Computed values

When ordered Mg2PdGe0.5Si0.5 (P-6m2, hexagonal) is calculated with r²SCAN, the ΔHf is -0.43 eV/atom.

When Rh1 Ru4 Ta5 (P4/mmm, tetragonal) is calculated with r²SCAN, the average Ta Bader charge is 1.18 e, the average Ru Bader charge is -1.19 e and the average Rh Bader charge is -1.14 e.

When Nd1 Rb1 S2 (R-3m, rhombohedral) is calculated with r2SCAN+rVV10, the ΔE(VB1–VB2) is 0.00 eV.

When ordered GaSb0.125As0.875 (F-43m, cubic) is calculated with r²SCAN, the electron effective mass m* is 0.05 m₀.

We ran r2SCAN+rVV10 on C7H8N4 (P21212, orthorhombic) and found that its elastic constant C44 is 1.6 GPa, its elastic constant C55 is 1.3 GPa and its elastic constant C66 is 7.6 GPa.

When Fe2 Nb1 Ni8 (C2/m, monoclinic) is calculated with r²SCAN, the bulk resistivity times mean free path along the axis where the product is largest is 23.6 ×10⁻¹⁶ Ω m² and the transport spin polarisation is 28 %.

When Ag2 Cl6 K1 Rh1 (R-3, rhombohedral) is calculated with HSE, the calculated min. direct gap is 3.18 eV and the calculated energy gap including spin-orbit interaction is 3.13 eV.

When the Mössbauer hyperfine parameters of 119Sn in pyrochlore terbium tin oxide is calculated with r²SCAN, the isomer shift (IS) at the Sn site relative to CaSnO3 or SnO2 is 0.11 mm/s, the ΔEQ(Sn) is -0.77 mm/s, the Vzz(Sn) is 9.32 ×10²¹ V/m² and the asymmetry parameter of the electric field gradient at Sn is 0.00.

We ran r²SCAN on Ag5 Au2 Bi1 (Immm, orthorhombic) and found that its calculated energy gap including spin-orbit interaction is 0.00 eV.

When Bi1 Mg3 (P63/mmc, hexagonal) is calculated with r²SCAN, the Bi-6s N(EF) per eV per Bi atom is 0.029 and the Bi-6p N(EF) per eV per Bi atom is 0.29.

When Bi2 Mn1 O6 Zn1 (P4mm, tetragonal) is calculated with r2SCAN+U, the electron mass m* in the basal (ab) plane is 3.8 m₀ and the electron mass parallel to the c-axis is 0.54 m₀.

When Mn2 S8 Zr3 (C2/m, monoclinic) is calculated with r²SCAN, the ΔHf is -1.55 eV/atom.

When Ca1 Pt4 Sn1 (F-43m, cubic) is calculated with r²SCAN, the interband contribution to ε2 at 0.5 eV is 72, the interband contribution to ε2 at 0.75 eV is 25, the interband contribution to ε2 at 1 eV is 37, the interband contribution to ε2 at 1.25 eV is 51, the interband contribution to ε2 at 1.5 eV is 26 and the interband contribution to ε2 at 2 eV is 33.

We ran r²SCAN on ScZr2NiCu2Ga3 (Amm2) and found that its interband contribution to ε2 at 3 eV is 14 and its interband contribution to ε2 at 5 eV is 11.

When K1 Sc1 Se4 Si1 (P21/m, monoclinic) is calculated with r2SCAN+rVV10, the number of 3p electrons per potassium atom in filled states is 6.0, the normalized first moment of the occupied K 3p projected density of states about the VBM is -13.77 eV, the number of 3d electrons per scandium atom in filled states is 1.6, the number of 3p electrons per silicon atom in filled states is 2.3, the number of 4p electrons per selenium atom in filled states is 4.7 and the normalized first moment of the occupied Se 4p projected density of states about the VBM is -2.37 eV.

We ran r²SCAN on Ga9 Rh2 (Pc, monoclinic) and found that its unscreened free-electron (Drude) plasma energy is 2.98 eV, its lowest of the three principal unscreened plasma energies is 2.47 eV, its energy of the lowest plasmon mode is 14.96 eV, its solar absorptivity of the opaque material is 38 %, its visible light transmittance of a 10 nm film is 12 % and its hyperbolic bandwidth is 0.00 eV.